DFT results

compound	symmetry	system	functional	formation energy per atom [eV atom⁻¹]	experiment
YAlSe₃	Pm, No. 6	-	rev-vdW-DF2	-1.4	-
Cs2AlHF4	Pnma	-	r2SCAN	-2.9	-
MnNiAl₂	I4/mmm, No. 139	-	r2SCAN	-0.4	-
BaAg₆Ga₂	P4/mmm, No. 123	-	r2SCAN	-0.2	-
HoNiSb₂	P4/nmm, No. 129	-	r2SCAN	-0.7	-
Ac₇Rh₅	Cmcm, No. 63	-	r2SCAN	-0.6	-
LaGaSe₂	Pm, No. 6	-	HSE06+D3	-1.6	-
Bi₂In₄O₉	Pbam, No. 55	-	r2SCAN	-1.6	-
CsCuS₄	P2₁2₁2₁, No. 19	-	r2SCAN	-0.5	-
LaAl₂Si₂	P3̄m1, No. 164	-	r2SCAN	-0.5	-
Ca3FeAlZr2SiO12	I-42d	-	r2SCAN+U	-3.3	-
BaNdGaO₄	P2₁2₁2₁, No. 19	-	HSEsol	-2.9	-
Ag₂InGaTe₂Se₂	C2, No. 5	-	r2SCAN+rVV10	-0.4	-
TaPd₂₃Sb₁₂Te₁₂	R3, No. 146	-	r2SCAN	-0.4	-
magnesia	-	-	r2SCAN	-3.0	formation enthalpy = -601 kJ/mol (298 K)
alpha-magnesium silver antimonide	-	-	r2SCANh	-0.3	-
tetragonal diarsenic pentoxide	-	-	HSE06	-1.1	As2O5 (P212121): formation enthalpy = -915.9 kJ/mol (298 K)
BaMg2F6	P4/mmm	-	r2SCAN	-3.9	-
manganese(II) hexacyanoosmate(II)	P3̄1m, No. 162	-	r2SCAN	0.0	-
SmCrO₄Br	C2/m, No. 12	-	r2SCAN+rVV10	-2.5	-
Ca3Pd2Bi3	Cmcm	-	r2SCAN+rVV10	-0.8	-
C15 CaNi₂	Fd3̄m, No. 227	-	r2SCAN	-0.1	-
SrB₂S₄	P2₁/c, No. 14	-	HSE06	-1.1	-
LaHfSbO₆	P312, No. 149	-	r2SCAN+rVV10	-3.0	-
ScNiSn	P6̄2m, No. 189	-	r2SCAN	-0.6	-
Ba₃Nb₂S₇	I4/mmm, No. 139	-	r2SCAN+rVV10	-1.9	-
Hg₈Zn₃ReTe₁₂	P1, No. 1	-	r2SCAN+rVV10	-0.1	-
Co2GaAl	P4/mmm	-	r2SCAN	-0.4	-
CoZn3	I4/mmm	no spin	r2SCAN	0.0	-
Na₂YSn(PO₄)₃	Cc, No. 9	-	HSE06	-2.5	-
Na₂Fe₂Ge₂N	C2/m, No. 12	-	r2SCAN	-0.1	-
Zr₄BN₂	Cmcm, No. 63	-	r2SCAN	-1.3	-